First-principles data

1. zinc tin nitride (ZnSnN2) in No. 29: hybrid DFT (HSE06) (remark: doubtful: it includes the strain energy of another functional's geometry) relative energy vs. Pna21 ordering 85.37 meV/atom
2. ZnGeN2 in Pmn21: DFT-PBEsol relative energy vs. Pna21 ordering 144.3 meV/atom
3. lithium gallium sulfide (LiGaS2) in No. 29: DFT-PBE (remark: doubtful: it includes the strain energy of another functional's geometry) relative energy vs. Pna21 ordering 86.52 meV/atom